Simulation summary

compound, space group, method, m_e* in the ab plane [mₑ], effective electron mass in the c direction [mₑ]
francium sodium arsenide Fr2NaAs, P63/mmc, r²SCAN+rVV10, 0.096, 0.17